1. the transition state of the gas-phase ligand exchange Ru(C2H5)Cp(CO)2 + BCl3 → RuCpCl(CO)2 + BCl2CH2CH3, singlet path: ωB97X-D3(BJ) B-C distance (forming bond) 1.60 Å, B-C Mayer bond order (forming bond) 1.03
2. the gas-phase protolysis BCl2CH3 + HCl → BCl3 + CH4: ωB97X-D3(BJ) B-C distance (reacting bond in the first reactant) 1.56 Å, B-C Mayer bond order (reacting bond in the first reactant) 1.21, Hirshfeld charge on the B in the first reactant 0.18 e, H-Cl distance (reacting bond in the second reactant) 1.28 Å, H-Cl Mayer bond order (reacting bond in the second reactant) 0.99